Simulation summary

Crystal; Symmetry; System; Theory; WF [eV]
tetragonal Ti2Ru3Ga intermetallic; P4/mmm, No. 123; (101) face, 11.5 Å film; r2SCAN; 3.66
tetragonal LaOsGe3 (lanthanum osmium germanide); I4mm, No. 107; (100) face, 8.8 Å film; rMS-RPBEl; 4.07
CaPd2SiP; I4mm; (100) surface, 4.1 Å film; PBEsol; 3.89
monoclinic Ca3Pt4Ga2 intermetallic; C2/m, No. 12; (010) face, 8.5 Å film; PBEsol; 3.80